Simulation summary

Sb-doped 4H-SiC (P6₃mc, 1.56% of C sites substituted, 7.6×10²⁰ cm⁻³), ordered array of neutral impurities on hexagonal (h) sites, 4 nearest-neighbor Si, pure host's r2SCAN lattice, local symmetry 3m, spin-orbit coupling neglected
functional: LAK on r2SCAN geometries
remark: not checked against measurements; another form is close in energy, and other methods may prefer it; the valence band edge is ill-defined
calculated mean energy of the impurity band in the gap (above the valence band edge): 0.24 eV
calculated bottom of the impurity band in the gap (above the valence band edge): 0.14 eV
calculated top of the impurity band in the gap (above the valence band edge): 0.37 eV
filling of the impurity band in the gap: 100 %
share on Sb of the impurity band in the gap: 27 %
share on Sb's neighbors of the impurity band in the gap: 11 %

baddeleyite (zirconium dioxide), substitutional W on the Zr site (WZr), μ<sub>tot</sub>(q = +2) = 0 μB, μ<sub>tot</sub>(q = +1) = 1 μB
functional: HISS
remark: the host also self-traps holes; such barriers missed their lab check, and real ones can be far lower
classical capture barrier from the configuration-coordinate curves (hole capture at charge +1): 1.58 eV
Marcus capture barrier (hole capture at charge +1): 1.31 eV

gaseous VO2Br, name: bromodioxovanadium
functional: binary-encounter-Bethe (BEB) theory on Hartree-Fock orbitals with an ωB97M-V threshold
remark: not checked against measurements; Hartree-Fock's electronic state may differ from DFT's
total electron-impact ionization cross section at 12 eV: 0.106 Å²
total electron-impact ionization cross section at 15 eV: 0.938 Å²
total electron-impact ionization cross section at 20 eV: 2.99 Å²
total electron-impact ionization cross section at 30 eV: 5.84 Å²
total electron-impact ionization cross section at 50 eV: 8.27 Å²
total electron-impact ionization cross section at 70 eV: 8.93 Å²

Si(111) with one H on each top Si atom, etch step (*Si)2SiF2 + HF(g) → (*Si)SiF3 + *SiH (HF breaking the Si-Si back bond; once the site has reacted with 1 HF), 1.15 nm² surface cell
functional: r2SCAN+rVV10
length of the new Si-F bond in the product: 1.59 Å
length of the new Si-H bond in the product: 1.48 Å

AlN (amorphous), one He atom, most stable site in a single supercell, center 2.47 Å from the nearest unperturbed host atom, shortest guest–host distance d(He–Al) = 2.49 Å
functional: r2SCAN+rVV10
remark: not checked against measurements; a learned potential made the glass
solution energy (from the free gas, negative if bound): 0.25 eV
zero-point correction to the solution energy: 0.05 eV

Ge–Si bond cleavage in GeHF<sub>2</sub>-SiH<sub>3</sub> (a cluster model of SiGe) by HF in aqueous solution, 3 additional explicit water molecules, 1 M etchant, direct pathway without adduct formation
functional: ωB97M-V/SMD//B3LYP-D4
remark: this method missed its lab check; ωB97M-V's barriers for Ge and SiGe are far above those from measured etch rates
gas-phase electronic part of the Gibbs energy barrier at 25 °C: 156.1 kJ/mol
continuum solvation part of the Gibbs energy barrier at 25 °C: -13.8 kJ/mol
zero-point part of the Gibbs energy barrier at 25 °C: -3.8 kJ/mol
thermal enthalpy part of the Gibbs energy barrier at 25 °C: 2.7 kJ/mol
entropic (-TΔS) part of the Gibbs energy barrier at 25 °C: 44.8 kJ/mol

amorphous In-Ga-Zn oxide (In:Ga:Zn = 10:1:1), In atom (bonded to 5 O; 2.80 Å from the defect) at interstitial H (charge +1; as a hydroxyl; nearest metals In at 2.5 Å, In at 2.6 Å, In at 2.8 Å, In at 2.9 Å and In at 2.9 Å)
functional: HSE06 on r2SCAN geometries
remark: such values missed their lab check, which had only other elements; a learned potential made the glass; the structure isn't a minimum in HSE06; includes a lasting rearrangement of the glass
quadrupole coupling C_Q of ¹¹⁵In: 195 MHz

tetragonal (P42/nmc) Hf0.25Zr0.75O2 with Ba on 6.25% of the cation sites and compensating vacancies on 3.12% of the O sites, stress-free, one quasi-random Zr23Hf7Ba2O62 cell
functional: GGA-PBEsol
remark: not checked against measurements; the tetragonal cell is distorted, and is tetragonal only on average
shortest edge of the pseudocubic cell: 5.103 Å
middle edge of the pseudocubic cell: 5.160 Å
longest edge of the pseudocubic cell: 5.163 Å

m-hafnia, vacancy–La defect pair (VO–LaHf), at the O site with 3 Hf neighbors (average distance 2.08 Å), spin moment 0 μB in the -1 charge state and 1 μB in the -2 charge state
functional: HISS
remark: such values missed their lab check
relaxation energy (charge -1, from the geometry of charge -2): 0.88 eV
Huang Rhys factor (charge -1, from the geometry of charge -2): 22
effective phonon energy (charge -1, along the -1/-2 configuration coordinate): 33 meV
relaxation energy (charge -2, from the geometry of charge -1): 0.79 eV
Huang Rhys factor (charge -2, from the geometry of charge -1): 19
effective phonon energy (charge -2, along the -1/-2 configuration coordinate): 32 meV

C (space group Fd-3m), O on C's site next to Sn on C's site, charge -2, atom: C with 3 C at 1.46 to 1.53 Å and 1 Sn at 2.27 Å, 2.0 Å from the defect
functional: HSE06 ΔSCF on r2SCAN geometries
remark: such values missed their lab check
core-level C 1s binding-energy shift (relative to the perfect crystal): -4.82 eV

NH3 adsorbed on bare TiC(100), coverage 0.82 per nm², intact
functional: r2SCAN+rVV10
remark: this method missed its lab check
adsorption energy (negative if bound): -0.96 eV

O_i in a-In-Ga-O (In:Ga = 1:2), site-averaged
functional: r²SCAN
remark: a learned potential made the glass; not checked against measurements, and a related check on crystals missed; the RPA puts such levels lower in energy
transition level below conduction band (0/-2): 1.09 eV

a free-standing (-111) film of 5 cation layers cut from monoclinic (P21/c) Hf0.5Zr0.5O2, Hf and Zr in alternate planes, at -3% biaxial strain, bare
functional: one-shot HSE06 on r2SCAN+rVV10 orbitals and geometries
remark: not checked against measurements; the k-mesh can miss a band edge
electron affinity (from the bulk band edge, face with the higher vacuum level): 2.67 eV
electron affinity (from the bulk band edge, face with the lower vacuum level): 2.59 eV

clean Mo(110) surface, reaction MoO2Cl2 → MoO2Cl* + Cl* at a full inhibitor layer of pivalic acid (bound by tBuCOOH → C5H9O* + O* + ½ H2; 2.6 per nm²), 1.54 nm² supercell
functional: rev-vdW-DF2//r2SCAN+rVV10
remark: not checked against measurements
reaction energy (from the separated reactants to the adsorbed products): -0.98 eV

a-Ga-Zn-O (cation ratio Ga:Zn = 5:1), O atom (bonded to 3 Ga; 2.89 Å from the defect) at an O vacancy holding two H (charge +2; as one H on metal and a hydroxyl; the missing O was bonded to 3 Ga; nearest metals Ga at 1.8 Å, Ga at 1.9 Å, Ga at 2.2 Å, Ga at 3.4 Å and Ga at 3.7 Å)
functional: HSE06 on r2SCAN geometries
remark: such values missed their lab check; a learned potential made the glass
quadrupole coupling C_Q of ¹⁷O: 4.60 MHz

amorphous phase of In-Ga-Zn-O with 1:1:4 cation stoichiometry, Zn atom (bonded to 4 O; 3.08 Å from the defect) at interstitial H (charge -1; as H on metal; nearest metals Zn at 1.7 Å, In at 2.0 Å, Zn at 2.4 Å, Zn at 3.1 Å and Ga at 3.3 Å)
functional: LAK on r2SCAN geometries
remark: such values missed their lab check; a learned potential made the glass; usually not the lowest form at this charge
quadrupole coupling C_Q of ⁶⁷Zn: -10.8 MHz